Simulation summary

Task: estimate the r2SCAN shifted to the HSE06 gap result for rhombohedral CdF3Rb (R-3c, No. 167).
Answer: zero-frequency electronic refractive index 1.50, high-frequency dielectric constant 2.26, optical constant n at 589 nm 1.51, long-wavelength birefringence 0.002, Δn(589 nm) 0.002 and Abbe number V_d 74

Q: What does r2SCAN give for tetragonal Ga2Pd2Y (I4/mmm, No. 139)?
A: The real part of the dielectric function at 633 nm is -9.4 and the Im(ε) at 633 nm is 7.9.

Q: What does r2SCAN give for orthorhombic S4Y2Zn (Pnma, No. 62)?
A: The electron effective mass m* is 0.76 mₑ.

Q: What does r2SCAN+rVV10 give for monoclinic AuCsI4 (C2/c, No. 15)?
A: The E above hull is 18 meV per atom, the cohesive energy is 2.40 eV per atom, the crystallographic density D_x is 5.42 g/cc and the energy of formation including the spin-orbit interaction is -0.657 eV per atom.

Task: estimate the r2SCAN result for AuGeP (R3m).
Answer: bulk modulus divided by modulus of rigidity 2.07, speed of longitudinal sound waves 4.07 km s⁻¹, transverse sound velocity 2.21 km s⁻¹, v_m 2.46 km s⁻¹, Debye temperature θ_D 263 K and minimum lattice thermal conductivity κ_min 0.61 W/mK

Q: What does r2SCAN give for Zr2AuGa3 (Cm)?
A: The mean interband ε″ (800–2500 nm) is 34.

Task: estimate the r2SCAN result for orthorhombic H5KMgNa2 (Immm, No. 71).
Answer: average Bader charge of K 0.79 e, average Bader charge of Na 0.84 e, average Bader charge of Mg 1.65 e and average Bader charge of H -0.83 e

Task: estimate the r2SCAN result for RbAcHgO3 (P21/m).
Answer: average Bader charge of Rb 0.84 e, average Bader charge of Hg 0.77 e, average Bader charge of Ac 2.24 e and average Bader charge of O -1.28 e

Task: estimate the r2SCAN+rVV10 shifted to the HSE06 gap result for orthorhombic SeSnSrTe (Pmm2, No. 25).
Answer: refractive index along the a axis at 589 nm 3.23, b-axis refractive index at 589 nm 2.95 and c-axis refractive index at 589 nm 2.97

Task: estimate the r2SCAN result for hexagonal NbPtZn (P6_3/mmc, No. 194).
Answer: real part of the dielectric function at 633 nm -8.6 and Im(ε) at 633 nm 36

Q: What does r2SCAN+rVV10 give for monoclinic C16H13BBrNO2 (P2_1, No. 4)?
A: The size of the N NMR quadrupolar coupling C_Q is 4.60 MHz, the highest ν_NQR(N) is 3.70 MHz, the zz component of the Br electric-field-gradient tensor in its principal axis system is 72.4 ×10²¹ V/m², the bromine electric field gradient (EFG) asymmetry parameter is 0.09, the size of the Br NMR quadrupolar coupling C_Q is 541 MHz and the highest ν_NQR(Br) is 271 MHz.

Q: What does r2SCAN give for orthorhombic Bi3Ca2Pd4 (Cmce, No. 64)?
A: The zz component of the Ca electric-field-gradient tensor in its principal axis system is 1.78 ×10²¹ V/m², the calcium electric field gradient (EFG) asymmetry parameter is 0.68, the size of the Ca NMR quadrupolar coupling C_Q is 1.76 MHz and the highest ν_NQR(Ca) is 0.359 MHz.

Q: What does HSE06 give for rhombohedral B4Cr3GdO12 (R32, No. 155)?
A: The calculated smallest direct gap is 4.85 eV.

Task: estimate the r2SCAN result for tetragonal Cu2MoPd9 (P4/mmm, No. 123).
Answer: volume-normalised absorption cross-section of a small spherical particle in water over 400–700 nm 12 μm²/μm³ and volume-normalised absorption cross-section of a small spherical particle in water over 700–1350 nm 3.0 μm²/μm³

Q: What does r2SCAN shifted to the HSE06 gap give for triclinic Ca2CuF8Pb (P-1, No. 2)?
A: The zero-frequency electronic refractive index is 1.57, the high-frequency dielectric constant is 2.46, the optical constant n at 589 nm is 1.58, the long-wavelength birefringence is 0.043, the Δn(589 nm) is 0.046 and the Abbe number V_d is 56.

Task: estimate the r2SCAN result for tetragonal CuGeHf (I4/mmm, No. 139).
Answer: reflectivity (450 nm) 47 %, reflectivity (550 nm) 48 %, reflectivity (633 nm) 49 % and reflectivity (650 nm) 49 %